rock-salt lead monotelluride in Fm-3m, cubic, Pb_Te (q = 0) center, 32-atom cell by GGA-PBEsol -> calculated E_LUMO − E_HOMO 0.000 eV
Cd8S7Se in Cmmm, orthorhombic, P_S center (site 2 of 3), 14.3% P by LDA -> calculated E_LUMO − E_HOMO 0.000 eV
WMoSe2Te2 in P-6m2, neutral W interstitial, 24-atom cell by GGA-PBE -> calculated E_LUMO − E_HOMO 0.000 eV
Al6C3N2 in R-3m by PBEsol+D3(BJ) -> calculated E_LUMO − E_HOMO 0.000 eV
ZnCdO2 in Pmn2_1, orthorhombic, In_Cd center, 12.5% In by GGA-PBEsol -> calculated E_LUMO − E_HOMO 0.000 eV
marcasite-type ruthenium diantimonide, H_i (q = 0) center, 24-atom cell by GGA-PBE -> calculated E_LUMO − E_HOMO 0.000 eV
TiZrS4 in P-3m1, trigonal, V_Zr (q = 0) center, 24-atom cell by HSE06 (remark: doubtful: the moment doesn't fit the electron count, so bands are partly filled on this k-mesh) -> calculated E_LUMO − E_HOMO 0.000 eV, total spin moment ms of the cell 2.5 μB, highest spin moment of any atom 0.341 μB
2H-CuInO2 in P63/mmc by LDA -> calculated E_LUMO − E_HOMO 0.190 eV
Mo3WS8 in Imm2, orthorhombic, Fe_Mo center (site 1 of 2), 1 in 6 by r2SCAN+rVV10 -> calculated E_LUMO − E_HOMO 0.000 eV
GaAl2NP2 in P3m1, trigonal, Cd_Ga center, 1 in 4 by GGA-PBEsol -> calculated E_LUMO − E_HOMO 0.000 eV
Janus SnSSe in P3m1, trigonal, Sb_Se center, under +0.75% of biaxial strain in the (0001) plane, 1 in 9 by HSE03 (remark: doubtful: the step to a band edge, which was taken from another method's bands, may not hold here) -> calculated E_LUMO − E_HOMO 0.000 eV
MoSeTe in P-6m2, hexagonal, Nb_Mo center (next to 3 Se and 3 Te), 25% Nb by HSE06 (remark: doubtful: the moment doesn't fit the electron count, so bands are partly filled on this k-mesh) -> calculated E_LUMO − E_HOMO 0.000 eV, total spin moment ms of the cell 0.592 μB, highest spin moment of any atom 0.450 μB
GaB2As3 in Cm, monoclinic, V_As (q = 0) center (3-fold site), 30-atom cell by MS2 -> calculated E_LUMO − E_HOMO 0.000 eV
HgCd2STe2 in P3m1, trigonal, Br_Te center (next to 1 Cd and 3 Hg), 1 in 8 by GGA-PBEsol -> calculated E_LUMO − E_HOMO 0.000 eV
carbon (C) in Fmmm, orthorhombic by HSEsol -> calculated E_LUMO − E_HOMO 0.000 eV
B3N2P in Cm, monoclinic, V_P (q = 0) center (site 2 of 2), 36-atom cell by GGA-PBE -> calculated E_LUMO − E_HOMO 0.140 eV, calculated largest spacing between adjacent energy levels near the Fermi level 0.262 eV